Simulation summary

| compound | space group | system | method | result |
|---|---|---|---|---|
| MgMnPt2 | Pmmm | under 1.5 GPa pressure | r2SCAN | longest distance from Pt to its first shell of neighbours 2.928 Å; change in volume -0.944 % |
| Ru2PtNi | Cmmm | +1.6% (100) biaxial strain | r2SCAN | longest distance from Pt to its first shell of neighbours 2.697 Å; strain normal to the (100) plane -1.462 % |
| RhPt5 | C2/m | +2.4% uniaxial strain along [100] | r2SCAN | longest distance from Pt to its first shell of neighbours 2.838 Å; mean transverse strain -0.891 % |
| WPt2 | Immm | +1% (001) biaxial strain | r2SCAN | longest distance from Pt to its first shell of neighbours 2.824 Å; strain normal to the (001) plane -0.670 % |